First-principles data

compound & symmetry & theory & result \\
\hline
HfPtZn$_2$ & Cmcm, No. 63 & r2SCAN meta-GGA & DOS at the Fermi level 0.52 per eV per atom \\
Ca$_2$MgPd$_3$As$_4$ & P-4m2, No. 115 & r2SCAN meta-GGA & real dielectric function ε$_1$(633 nm) -1.0; imaginary part of the dielectric function at 633 nm 6.0 \\